Calculated properties

With r2SCAN ΔSCF, we obtain for the O atom (of those within 4 Å) whose 1s level changes most at an O vacancy holding one H (charge +1) in reduced-density amorphous InGaZnO4 (ρ = 5.53 g cm⁻³) (remark: not checked against measurements; a learned potential made the glass; without the cell's charged background, about 0.2 eV higher per unit of positive charge; some sites aren't minima in HSE06; some sites include a lasting rearrangement of the glass) an O 1s ⟨ΔE_b⟩ over 24 sites (zero at the mean O binding energy of the film without defects) of 0.16 eV, an O 1s core-level shift (CLS) from the mean O 1s BE of the defect-free film, minimum across 24 sites of -0.81 eV, an O 1s core-level shift (CLS) from the mean O 1s BE of the defect-free film, maximum across 24 sites of 1.38 eV, an average O 1s binding energy of the 4 sites bonded to 3 In and 1 Zn minus the average for O in the defect-free film of -0.05 eV and a ΔE_B(O 1s) relative to the O average in the defect-free film (mean of the 5 sites coordinated to 1 In, 1 Ga and 1 Zn) of -0.03 eV.
With PBEsol ΔSCF on r2SCAN+rVV10 geometries, we obtain for an O atom (in C4H11O2Si; bonded to H and Si; accepting an H bond from O, donating an H bond to O) of the adsorbed product of the step O-Si(nPr)(OMe)2* + H2O → O-Si(nPr)(OH)(OMe)* + MeOH (earlier: Si(nPr)(OMe)3 binds at O-H and loses OMe as MeOH) on α-cristobalite SiO2(101) slab with single (Q3) silanols at a coverage of 4.9 nm⁻² (surface coverage 0.61 nm⁻²) (remark: not checked against measurements; the product may have lower forms) an O 1s chemical shift referenced to the oxygen atom bonded to 2 H in the free H2O molecule of -1.59 eV.